First-principles data

## a-InGaZnO (In:Ga:Zn = 2:1:3), O atom (neighbours Ga at 1.90 Å (which has 4 O), Zn at 2.04 Å (4 O), Zn at 2.19 Å (4 O), In at 2.21 Å (5 O); 2.19 Å from the defect) at an O vacancy (charge 0; the missing O was bonded to 3 In and 1 Zn; nearest metals In at 2.2 Å, In at 2.3 Å, Zn at 2.4 Å, Zn at 3.2 Å and Zn at 3.2 Å)
DFT (r2SCAN) results
remark: not checked against measurements; a learned potential made the glass; it may ionize in a larger cell; includes a lasting rearrangement of the glass; with the core hole its sign may differ
initial-state O 1s binding-energy shift (relative to its element's mean in the defect-free film): 0.71 eV
initial-state O 1s binding-energy shift (relative to the same atom without the defect): 0.90 eV

## amorphous form of Ga2O3, O atom (bonded to 3 Ga; 3.77 Å from the defect) at an O vacancy holding one H (charge +1; as H on metal; the missing O was bonded to 3 Ga; nearest metals Ga at 1.9 Å, Ga at 1.9 Å, Ga at 2.2 Å, Ga at 3.2 Å and Ga at 3.4 Å)
DFT (r2SCAN) results
remark: not checked against measurements; a learned potential made the glass; without the cell's charged background, about 0.2 eV higher per unit of positive charge; with the core hole its sign may differ
initial-state O 1s binding-energy shift (relative to its element's mean in the defect-free film): 0.31 eV
initial-state O 1s binding-energy shift (relative to the same atom without the defect): 0.18 eV

## amorphous In-Ga oxide (In:Ga = 1:5), O atom (of a hydroxyl; neighbours Ga at 1.90 Å (which has 4 O), Ga at 2.06 Å (5 O); H at 0.977 Å; 0.98 Å from the defect) at interstitial H (charge +1; as a hydroxyl; nearest metals Ga at 2.4 Å, Ga at 2.6 Å, Ga at 2.9 Å, Ga at 2.9 Å and In at 3.1 Å)
DFT (r2SCAN) results
remark: not checked against measurements; a learned potential made the glass; includes a lasting rearrangement of the glass; without the cell's charged background, about 0.2 eV higher per unit of positive charge; with the core hole its sign may differ
initial-state O 1s binding-energy shift (relative to its element's mean in the defect-free film): 0.93 eV
initial-state O 1s binding-energy shift (relative to the same atom without the defect): 0.96 eV

## amorphous ternary oxide containing gallium and zinc in a mole ratio of 1 to 1, O atom (bonded to 2 Ga and 1 Zn; 3.28 Å from the defect) at an O vacancy holding one H (charge +1; as H on metal; the missing O was bonded to 1 Ga and 3 Zn; nearest metals Zn at 1.7 Å, Zn at 2.0 Å, Ga at 2.1 Å, Zn at 2.9 Å and Ga at 3.4 Å)
DFT (r2SCAN) results
remark: not checked against measurements; a learned potential made the glass; without the cell's charged background, about 0.2 eV higher per unit of positive charge; with the core hole its sign may differ
initial-state O 1s binding-energy shift (relative to its element's mean in the defect-free film): -0.20 eV
initial-state O 1s binding-energy shift (relative to the same atom without the defect): 0.17 eV

## a-InGaZnO (In:Ga:Zn = 10:1:1), O atom (bonded to 4 In; 2.76 Å from the defect) at an O vacancy holding two H (charge +2; as one H on metal and a hydroxyl; the missing O was bonded to 2 Ga and 1 Zn; nearest metals Ga at 1.8 Å, Zn at 1.9 Å, Ga at 2.8 Å, Ga at 3.2 Å and In at 3.5 Å)
DFT (r2SCAN) results
remark: not checked against measurements; a learned potential made the glass; without the cell's charged background, about 0.2 eV higher per unit of positive charge; with the core hole its sign may differ
initial-state O 1s binding-energy shift (relative to its element's mean in the defect-free film): 0.18 eV
initial-state O 1s binding-energy shift (relative to the same atom without the defect): 0.10 eV

## a-InGaZnO (In:Ga:Zn = 1:2:1), O atom (bonded to 1 In, 2 Ga and 1 Zn; to 2 Ga and 1 Zn without the defect; 2.78 Å from the defect) at an O vacancy holding one H (charge +1; as H on metal; the missing O was bonded to 1 In and 2 Ga; nearest metals Ga at 1.9 Å, In at 2.1 Å, Ga at 2.4 Å, Zn at 2.8 Å and In at 3.6 Å)
DFT (r2SCAN) results
remark: not checked against measurements; a learned potential made the glass; without the cell's charged background, about 0.2 eV higher per unit of positive charge; with the core hole its sign may differ
initial-state O 1s binding-energy shift (relative to its element's mean in the defect-free film): 0.36 eV
initial-state O 1s binding-energy shift (relative to the same atom without the defect): 0.50 eV

## a-InGaZnO (In:Ga:Zn = 2:1:1), O atom (bonded to 1 In, 1 Ga and 2 Zn; 2.90 Å from the defect) at interstitial H (charge -1; as H on metal; nearest metals In at 1.8 Å, In at 1.9 Å, Zn at 2.7 Å, Zn at 3.0 Å and In at 3.2 Å)
DFT (r2SCAN) results
remark: not checked against measurements; a learned potential made the glass; usually not the lowest form at this charge; without the cell's charged background, about 0.2 eV higher per unit of positive charge; with the core hole its sign may differ
initial-state O 1s binding-energy shift (relative to its element's mean in the defect-free film): -0.24 eV
initial-state O 1s binding-energy shift (relative to the same atom without the defect): 0.04 eV

## a-InGaZnO (In:Ga:Zn = 1:1:2), O atom (bonded to 2 In and 2 Zn; 2.41 Å from the defect) at an O vacancy (charge +2; the missing O was bonded to 1 In and 2 Zn; nearest metals Zn at 2.0 Å, Zn at 2.4 Å, In at 2.7 Å, Ga at 3.1 Å and Ga at 3.5 Å)
DFT (r2SCAN) results
remark: not checked against measurements; a learned potential made the glass; without the cell's charged background, about 0.2 eV higher per unit of positive charge; with the core hole its sign may differ
initial-state O 1s binding-energy shift (relative to its element's mean in the defect-free film): 0.31 eV
initial-state O 1s binding-energy shift (relative to the same atom without the defect): 0.50 eV

## amorphous Ga-Zn oxide (Ga:Zn = 1:5), O atom (bonded to 4 Zn; 3.69 Å from the defect) at an O vacancy (charge 0; the missing O was bonded to 1 Ga and 2 Zn; nearest metals Zn at 1.6 Å, Zn at 1.6 Å, Ga at 1.6 Å, Zn at 3.2 Å and Zn at 3.4 Å)
DFT (r2SCAN) results
remark: not checked against measurements; a learned potential made the glass; with the core hole its sign may differ
initial-state O 1s binding-energy shift (relative to its element's mean in the defect-free film): 0.26 eV
initial-state O 1s binding-energy shift (relative to the same atom without the defect): -0.08 eV

## a-InGaZnO (In:Ga:Zn = 3:2:1), O atom (bonded to 2 In and 1 Ga; 3.97 Å from the defect) at interstitial H (charge -1; as a hydroxyl; nearest metals In at 2.6 Å, Zn at 2.6 Å, In at 2.7 Å, Ga at 2.8 Å and Ga at 3.0 Å)
DFT (r2SCAN) results
remark: not checked against measurements; a learned potential made the glass; it may ionize in a larger cell; metals trap two of the electrons, and in HSE06 such forms are almost never as stable as charge +1; without the cell's charged background, about 0.2 eV higher per unit of positive charge; with the core hole its sign may differ
initial-state O 1s binding-energy shift (relative to its element's mean in the defect-free film): -0.06 eV
initial-state O 1s binding-energy shift (relative to the same atom without the defect): 0.29 eV

## amorphous In-Ga-Zn oxide (In:Ga:Zn = 1:1:4), O atom (bonded to 4 Zn; 2.59 Å from the defect) at interstitial H (charge -1; as H on metal; nearest metals Zn at 1.8 Å, Ga at 1.8 Å, Zn at 2.2 Å, Zn at 2.5 Å and Zn at 2.7 Å)
DFT (r2SCAN) results
remark: not checked against measurements; a learned potential made the glass; usually not the lowest form at this charge; without the cell's charged background, about 0.2 eV higher per unit of positive charge; with the core hole its sign may differ
initial-state O 1s binding-energy shift (relative to its element's mean in the defect-free film): 0.56 eV
initial-state O 1s binding-energy shift (relative to the same atom without the defect): 0.08 eV

## amorphous In-Ga-Zn oxide (In:Ga:Zn = 4:1:1), O atom (bonded to 3 In; 3.10 Å from the defect) at interstitial H (charge +1; as a hydroxyl; nearest metals Ga at 2.6 Å, In at 2.6 Å, In at 2.8 Å, In at 3.0 Å and In at 3.3 Å)
DFT (r2SCAN) results
remark: not checked against measurements; a learned potential made the glass; the structure isn't a minimum in HSE06; includes a lasting rearrangement of the glass; without the cell's charged background, about 0.2 eV higher per unit of positive charge; with the core hole its sign may differ
initial-state O 1s binding-energy shift (relative to its element's mean in the defect-free film): -0.55 eV
initial-state O 1s binding-energy shift (relative to the same atom without the defect): 0.02 eV

## a-InGaZnO (In:Ga:Zn = 5:1:3), O atom (bonded to 1 Ga and 2 Zn; 3.95 Å from the defect) at two interstitial H from a split H2 (charge 0; as one H on metal and a hydroxyl; the metals nearest to either H are Zn at 1.7 Å, Zn at 2.0 Å, In at 2.5 Å, In at 2.6 Å and In at 2.6 Å)
DFT (r2SCAN) results
remark: not checked against measurements; a learned potential made the glass; with the core hole its sign may differ
initial-state O 1s binding-energy shift (relative to its element's mean in the defect-free film): 0.08 eV
initial-state O 1s binding-energy shift (relative to the same atom without the defect): 0.26 eV

## amorphous In-Ga oxide (In:Ga = 1:2), O atom (bonded to 2 In and 1 Ga; 2.47 Å from the defect) at an O vacancy (charge +2; the missing O was bonded to 2 In and 1 Ga; nearest metals Ga at 2.2 Å, In at 2.5 Å, Ga at 2.5 Å, In at 2.9 Å and In at 3.5 Å)
DFT (r2SCAN) results
remark: not checked against measurements; a learned potential made the glass; without the cell's charged background, about 0.2 eV higher per unit of positive charge; with the core hole its sign may differ
initial-state O 1s binding-energy shift (relative to its element's mean in the defect-free film): -0.35 eV
initial-state O 1s binding-energy shift (relative to the same atom without the defect): 0.54 eV

## a-InGaZnO (In:Ga:Zn = 2:3:1), O atom (bonded to 1 In, 1 Ga and 1 Zn; to 1 In, 2 Ga and 1 Zn without the defect; 3.03 Å from the defect) at an O vacancy (charge +2; the missing O was bonded to 1 In, 2 Ga and 1 Zn; nearest metals In at 2.0 Å, Ga at 2.0 Å, Zn at 2.2 Å, Ga at 2.4 Å and Ga at 3.4 Å)
DFT (r2SCAN) results
remark: not checked against measurements; a learned potential made the glass; includes a lasting rearrangement of the glass; without the cell's charged background, about 0.2 eV higher per unit of positive charge; with the core hole its sign may differ
initial-state O 1s binding-energy shift (relative to its element's mean in the defect-free film): 0.10 eV
initial-state O 1s binding-energy shift (relative to the same atom without the defect): -0.24 eV

## a-InGaZnO (In:Ga:Zn = 1:4:1), O atom (bonded to 3 Ga; 1.67 Å from the defect) at interstitial H (charge -1; as a hydroxyl; nearest metals Ga at 2.3 Å, Ga at 2.4 Å, Ga at 2.6 Å, Ga at 2.7 Å and Ga at 2.8 Å)
DFT (r2SCAN) results
remark: not checked against measurements; a learned potential made the glass; metals trap two of the electrons, and in HSE06 such forms are almost never as stable as charge +1; includes a lasting rearrangement of the glass; without the cell's charged background, about 0.2 eV higher per unit of positive charge; with the core hole its sign may differ
initial-state O 1s binding-energy shift (relative to its element's mean in the defect-free film): 0.24 eV
initial-state O 1s binding-energy shift (relative to the same atom without the defect): 0.25 eV

## amorphous In-Zn oxide (In:Zn = 1:1), O atom (bonded to 2 In and 2 Zn; 3.15 Å from the defect) at an O vacancy (charge +2; the missing O was bonded to 2 In and 2 Zn; nearest metals In at 2.4 Å, In at 2.7 Å, Zn at 2.7 Å, Zn at 2.7 Å and Zn at 2.7 Å)
DFT (r2SCAN) results
remark: not checked against measurements; a learned potential made the glass; without the cell's charged background, about 0.2 eV higher per unit of positive charge; with the core hole its sign may differ
initial-state O 1s binding-energy shift (relative to its element's mean in the defect-free film): -0.10 eV
initial-state O 1s binding-energy shift (relative to the same atom without the defect): -0.01 eV

## amorphous ternary oxide containing gallium and zinc in a mole ratio of 1 to 2, O atom (bonded to 4 Zn; 3.33 Å from the defect) at interstitial H (charge +1; as a hydroxyl; nearest metals Zn at 2.4 Å, Zn at 2.5 Å, Zn at 2.6 Å, Zn at 3.2 Å and Zn at 3.2 Å)
DFT (r2SCAN) results
remark: not checked against measurements; a learned potential made the glass; without the cell's charged background, about 0.2 eV higher per unit of positive charge; with the core hole its sign may differ
initial-state O 1s binding-energy shift (relative to its element's mean in the defect-free film): 0.35 eV
initial-state O 1s binding-energy shift (relative to the same atom without the defect): -0.10 eV

## amorphous ternary oxide containing indium and zinc in a mole ratio of 5 to 1, O atom (bonded to 4 In; 2.70 Å from the defect) at an O vacancy holding one H (charge +1; as H on metal; the missing O was bonded to 4 In; nearest metals In at 2.0 Å, In at 2.3 Å, In at 2.5 Å, In at 2.9 Å and Zn at 3.4 Å)
DFT (r2SCAN) results
remark: not checked against measurements; a learned potential made the glass; without the cell's charged background, about 0.2 eV higher per unit of positive charge; with the core hole its sign may differ
initial-state O 1s binding-energy shift (relative to its element's mean in the defect-free film): 0.23 eV
initial-state O 1s binding-energy shift (relative to the same atom without the defect): 0.13 eV

## a-InGaZnO4 (cooling rate 3 K/ps), O atom (bonded to 1 In, 1 Ga and 2 Zn; 2.83 Å from the defect) at an O vacancy with one H 2.2 Å away (charge -1; as H on metal; the missing O was bonded to 1 In, 1 Ga and 2 Zn; the metals nearest to the vacant site are Ga at 1.7 Å, Zn at 1.8 Å, Zn at 2.3 Å, In at 2.4 Å and Zn at 2.9 Å)
DFT (r2SCAN) results
remark: not checked against measurements; a learned potential made the glass; metals trap two of the electrons, and in HSE06 such forms are almost never as stable as charge +1; without the cell's charged background, about 0.2 eV higher per unit of positive charge; with the core hole its sign may differ
initial-state O 1s binding-energy shift (relative to its element's mean in the defect-free film): 0.09 eV
initial-state O 1s binding-energy shift (relative to the same atom without the defect): -0.03 eV

## amorphous In-Ga-Zn oxide (In:Ga:Zn = 5:1:6), O atom (bonded to 1 In, 1 Ga and 2 Zn; 3.52 Å from the defect) at interstitial H (charge -1; as a hydroxyl; nearest metals In at 2.7 Å, Zn at 2.7 Å, Ga at 2.8 Å, Zn at 2.8 Å and Zn at 3.3 Å)
DFT (r2SCAN) results
remark: not checked against measurements; a learned potential made the glass; it may ionize in a larger cell; metals trap two of the electrons, and in HSE06 such forms are almost never as stable as charge +1; without the cell's charged background, about 0.2 eV higher per unit of positive charge; with the core hole its sign may differ
initial-state O 1s binding-energy shift (relative to its element's mean in the defect-free film): 0.22 eV
initial-state O 1s binding-energy shift (relative to the same atom without the defect): -0.15 eV

## amorphous ternary oxide containing indium and gallium in a mole ratio of 3 to 1, O atom (bonded to 4 In; 2.80 Å from the defect) at an O vacancy holding two H (charge +2; as one H on metal and a hydroxyl; the missing O was bonded to 4 In; nearest metals In at 2.2 Å, In at 2.2 Å, In at 2.2 Å, In at 2.7 Å and In at 3.8 Å)
DFT (r2SCAN) results
remark: not checked against measurements; a learned potential made the glass; without the cell's charged background, about 0.2 eV higher per unit of positive charge; with the core hole its sign may differ
initial-state O 1s binding-energy shift (relative to its element's mean in the defect-free film): 0.44 eV
initial-state O 1s binding-energy shift (relative to the same atom without the defect): 0.53 eV

## a-InGaZnO (In:Ga:Zn = 3:1:1), O atom (bonded to 2 In, 1 Ga and 1 Zn; 3.17 Å from the defect) at an O vacancy (charge 0; the missing O was bonded to 4 In; nearest metals In at 1.8 Å, In at 1.9 Å, In at 2.3 Å, In at 2.8 Å and Zn at 3.8 Å)
DFT (r2SCAN) results
remark: not checked against measurements; a learned potential made the glass; the structure isn't a minimum in HSE06; includes a lasting rearrangement of the glass; with the core hole its sign may differ
initial-state O 1s binding-energy shift (relative to its element's mean in the defect-free film): 0.20 eV
initial-state O 1s binding-energy shift (relative to the same atom without the defect): -0.13 eV

## amorphous In-Zn oxide (In:Zn = 1:2), O atom (bonded to 1 In and 3 Zn; 3.00 Å from the defect) at an O vacancy (charge 0; the missing O was bonded to 4 Zn; nearest metals Zn at 1.4 Å, Zn at 1.6 Å, Zn at 1.7 Å, Zn at 2.3 Å and Zn at 3.1 Å)
DFT (r2SCAN) results
remark: not checked against measurements; a learned potential made the glass; with the core hole its sign may differ
initial-state O 1s binding-energy shift (relative to its element's mean in the defect-free film): 0.30 eV
initial-state O 1s binding-energy shift (relative to the same atom without the defect): 0.02 eV

## amorphous ternary oxide containing gallium and zinc in a mole ratio of 5 to 1, O atom (bonded to 2 Ga and 1 Zn; 3.17 Å from the defect) at interstitial H (charge -1; as H on metal; nearest metals Ga at 1.6 Å, Zn at 2.2 Å, Zn at 2.8 Å, Ga at 2.9 Å and Ga at 3.0 Å)
DFT (r2SCAN) results
remark: not checked against measurements; a learned potential made the glass; usually not the lowest form at this charge; without the cell's charged background, about 0.2 eV higher per unit of positive charge; with the core hole its sign may differ
initial-state O 1s binding-energy shift (relative to its element's mean in the defect-free film): -0.08 eV
initial-state O 1s binding-energy shift (relative to the same atom without the defect): 0.02 eV

## amorphous In-Zn oxide (In:Zn = 1:3), O atom (bonded to 1 In and 3 Zn; 2.66 Å from the defect) at an O vacancy with one H 3.9 Å away (charge -1; as H on metal; the missing O was bonded to 1 In and 3 Zn; the metals nearest to the vacant site are Zn at 1.5 Å, Zn at 1.7 Å, Zn at 1.8 Å, Zn at 2.6 Å and Zn at 2.9 Å)
DFT (r2SCAN) results
remark: not checked against measurements; a learned potential made the glass; metals trap two of the electrons, and in HSE06 such forms are almost never as stable as charge +1; without the cell's charged background, about 0.2 eV higher per unit of positive charge; with the core hole its sign may differ
initial-state O 1s binding-energy shift (relative to its element's mean in the defect-free film): 0.01 eV
initial-state O 1s binding-energy shift (relative to the same atom without the defect): -0.22 eV

## amorphous ternary oxide containing indium and zinc in a mole ratio of 2 to 1, O atom (bonded to 3 In and 1 Zn; 2.83 Å from the defect) at interstitial H (charge -1; as H on metal; nearest metals In at 1.9 Å, In at 2.0 Å, Zn at 2.5 Å, Zn at 2.8 Å and In at 3.0 Å)
DFT (r2SCAN) results
remark: not checked against measurements; a learned potential made the glass; usually not the lowest form at this charge; without the cell's charged background, about 0.2 eV higher per unit of positive charge; with the core hole its sign may differ
initial-state O 1s binding-energy shift (relative to its element's mean in the defect-free film): -0.12 eV
initial-state O 1s binding-energy shift (relative to the same atom without the defect): -0.12 eV

## amorphous ternary oxide containing gallium and zinc in a mole ratio of 2 to 1, O atom (bonded to 1 Ga and 2 Zn; to 1 Ga and 3 Zn without the defect; 3.13 Å from the defect) at an O vacancy holding two H (charge 0; as two H on metals; the missing O was bonded to 2 Ga and 2 Zn; nearest metals Ga at 2.2 Å, Ga at 2.4 Å, Zn at 2.5 Å, Zn at 2.6 Å and Ga at 3.6 Å)
DFT (r2SCAN) results
remark: not checked against measurements; a learned potential made the glass; with the core hole its sign may differ
initial-state O 1s binding-energy shift (relative to its element's mean in the defect-free film): -0.49 eV
initial-state O 1s binding-energy shift (relative to the same atom without the defect): -0.31 eV

## amorphous ternary oxide containing indium and gallium in a mole ratio of 1 to 1, O atom (bonded to 3 In and 1 Ga; 2.65 Å from the defect) at an O vacancy with one H 3.2 Å away (charge -1; as H on metal; the missing O was bonded to 3 In and 1 Ga; the metals nearest to the vacant site are Ga at 1.7 Å, In at 1.8 Å, In at 2.5 Å, Ga at 3.6 Å and Ga at 3.7 Å)
DFT (r2SCAN) results
remark: not checked against measurements; a learned potential made the glass; metals trap two of the electrons, and in HSE06 such forms are almost never as stable as charge +1; without the cell's charged background, about 0.2 eV higher per unit of positive charge; with the core hole its sign may differ
initial-state O 1s binding-energy shift (relative to its element's mean in the defect-free film): -0.01 eV
initial-state O 1s binding-energy shift (relative to the same atom without the defect): -0.06 eV